clean Ru(0001) surface, reaction Hf(NMe2)4 → Hf(NMe2)3* + NMe2* (Hf(NMe2)4 = tetrakis(dimethylamido)hafnium) at a full inhibitor layer of p-toluidine (bound by toluidine → C7H8N* + ½ H2; 1.9 per nm²), in-plane cell area 1.57 nm², pressure of the gas 10 Pa | transition-state theory on r2SCAN+rVV10 (remark: not checked against measurements; from a constrained structure, not a true saddle; the inhibitors move aside, over an unknown barrier; with estimated vibrations) | log10 of the frequency factor for reaction of the adsorbed molecule in s⁻¹ at 250 °C 8.6 | log10 of the rate constant from the adsorbed state in s⁻¹ at 250 °C -8.6
clean W(110) surface, dicarbonyl(methylcyclopentadienyl)(nitrosyl)molybdenum adsorbed on a full inhibitor layer of aniline (bound by aniline → C6H6N* + ½ H2; 2.7 per nm²), less one molecule per cell,, in-plane cell area 1.48 nm², pressure of the gas 10 Pa | transition-state theory on rev-vdW-DF2//r2SCAN+rVV10 (remark: not checked against measurements; with estimated vibrations) | log10 θeq of the intact molecule at 250 °C, neglecting reactions -9.0
clean TiN(100), reaction Ru(EtCp)2 → C14H17Ru* + H* (by C-H scission, on the surface's metal atoms; Ru(EtCp)2 = bis(ethylcyclopentadienyl)ruthenium) at a full inhibitor layer of (dimethylamino)dimethyl(octyl)silane (bound by SiMe2(nOct)(NMe2) → SiC12H28N* + ½ H2; 1.1 per nm²), supercell area of 1.78 nm² | optB88-vdW//r2SCAN+rVV10 (remark: not checked against measurements) | transition-state energy relative to the separated reactants 1.00 eV | ETS(inhibited) − ETS(uninhibited), each at its best site 0.79 eV | ΔE, separated reactants → adsorbed products 0.77 eV
amorphous WO3 with 4.1 OH per nm² (a model of tungsten's native oxide), MoO2Cl2 adsorbed on a full inhibitor layer of butylphosphonic acid (bound by BuPO3H2 + OH* → PC4H10O3* + H2O; 1.4 per nm²), 1.46 nm² cell | HSE06-D3(BJ)//r2SCAN+rVV10 (remark: not checked against measurements; includes a rearrangement of the surface; one patch of a glass that a learned potential made) | molecular adsorption energy (negative if bound) -0.82 eV
monoclinic HfO2(001) after amination to coverages of 3.8 nm⁻² bridging NH2 and 3.8 nm⁻² bridging OH, reaction Hf(NMe2)4 → HfC8H24N4(H)* (in which the surface's O-H bond parts, with what it took from the surface in brackets; Hf(NMe2)4 = tetrakis(dimethylamido)hafnium), in-plane cell area 1.06 nm², pressure of the gas 10 Pa | transition-state theory on rev-vdW-DF2//r2SCAN+rVV10 (remark: this method missed its lab check on sticking probabilities; crowded by its periodic images; the slab has a lower form; with estimated vibrations) | log10 of the rate constant from the adsorbed state in s⁻¹ at 250 °C 12.1
amorphous Al2O3 with 7.2 OH per nm², reaction [C6H6N]* + GaCl3 → Cl* + [C6H6N]GaCl2 at a full inhibitor layer of aniline (bound by aniline + OH* → C6H6N* + H2O; 4.5 per nm²), 1.11 nm² cell | rev-vdW-DF2//r2SCAN+rVV10 (remark: not checked against measurements; an unconfirmed saddle; one patch of a glass that a learned potential made; the slab has a lower form) | transition-state energy relative to the separated reactants 1.24 eV | surface reaction barrier starting from the adsorbed state 1.73 eV
clean Mo(110) surface, MoCl5 adsorbed on a full inhibitor layer of benzenethiol (bound by PhSH → C6H5S* + ½ H2; 2.0 per nm²), less one molecule per cell,, supercell area of 1.54 nm² | transition-state theory on rev-vdW-DF2//r2SCAN+rVV10 (remark: not checked against measurements; its electronic state is in doubt; with estimated vibrations) | Arrhenius desorption activation energy of the intact molecule at 400 °C 6.34 eV | log10 of the rate constant for non-dissociative desorption in s⁻¹ at 250 °C -43.1 | log10 of the rate constant for non-dissociative desorption in s⁻¹ at 400 °C -29.4 | log10 of the rate constant for non-dissociative desorption in s⁻¹ at 550 °C -20.8
clean Cu(111) surface, reaction SiMe2Cl2 → C2H5Cl2Si* + H* (by C-H scission; SiMe2Cl2 = dichlorodimethylsilane), supercell area of 0.88 nm² | r2SCAN+rVV10 | transition-state Bader charge of the reacting C atom -1.02 e | transition-state Bader charge of the reacting H atom -0.08 e
bare Pt(111), reaction C5H7O2* + H2O → Hacac + OH* at a full inhibitor layer of acetylacetone (enol) (bound by Hacac → C5H7O2* + ½ H2; 2.4 per nm²), 1.67 nm² cell, gas at 10 Pa | transition-state theory on r2SCAN+rVV10 (remark: this method missed its lab check on layers' densities and losses; a higher saddle may lie on the way) | Arrhenius Ea of the reaction from the adsorbed state at 250 °C 1.41 eV | log10 of the frequency factor for reaction of the adsorbed molecule in s⁻¹ at 250 °C 12.2 | log10 of the rate constant from the adsorbed state in s⁻¹ at 250 °C -1.4 | decadic logarithm of the reaction probability per incident molecule at 250 °C -13.4
Cl-terminated α-cristobalite SiO2(101) (4.9 Cl/nm²), reaction MoCl5 → MoCl4* + Cl* (opening one of the surface's Si-O bonds), supercell area of 1.63 nm² | rev-vdW-DF2//r2SCAN+rVV10 (remark: r2SCAN+rVV10 missed its lab check on barriers; a lower path may exist) | surface reaction barrier starting from the adsorbed state 3.19 eV | transition-state energy relative to the separated reactants 2.88 eV
amorphous Ta2O5 with 4.7 OH per nm², carrying the product of O-H* + Ru(cymene)(chd) → O-Ru(cymene)(chd·H)*, reaction Ru(cymene)(chd·H)* + H2 → RuH(cymene)(chd·H)* + H* (with that H on an atom that held the fragment), 1.27 nm² cell | r2SCAN+rVV10 (remark: not checked against measurements; a lower path may exist; one patch of a glass that a learned potential made; the slab has a lower form) | surface reaction barrier starting from the adsorbed state 1.07 eV | transition-state energy relative to the separated reactants 0.93 eV
quarter-monolayer hcp-hollow O on Ru(0001) in a 2×2 arrangement versus amorphous HfO2 with 6.7 surface OH per nm², initial uptake of tetrakis(tert-butoxo)hafnium with no inhibitor, 10 Pa precursor partial pressure | transition-state theory on r2SCAN+rVV10 (no better than guessing on published processes) (remark: this method missed its lab check on sticking probabilities; first steps on ideal surfaces, not a film's selectivity; one patch of a glass that a learned potential made; this approach missed its lab check on selectivity; uptake on O-covered Ru may be too high) | log10 of the uptake rate on O-covered Ru over that on HfO2 at 150 °C 0.0 | log10 of the uptake rate on O-covered Ru over that on HfO2 at 250 °C 0.0 | log10 of the uptake rate on O-covered Ru over that on HfO2 at 350 °C 0.0